- Pt7AlSn2 [I4/mmm]: DFT (r2SCAN) bare conduction-electron plasma energy Ep 5.15 eV, smallest principal Drude plasma energy ħω_p 4.43 eV, plasmonic figure of merit −ε′/ε″ at 633 nm 0.19, solar absorptance αs (opaque) 36 %, visible transmittance T_vis at a film thickness of 10 nm 21 %, energy width ΔE of the hyperbolic window 0.00 eV
- ZrFe4Ni [F-43m]: DFT (r2SCAN) bare conduction-electron plasma energy Ep 3.06 eV, lowest plasmon frequency 10.60 eV, plasmonic figure of merit −ε′/ε″ at 633 nm 0.30, solar absorptance αs (opaque) 38 %, visible transmittance T_vis at a film thickness of 10 nm 19 %, average interband dielectric loss factor ε″ over the 800–2500 nm band 48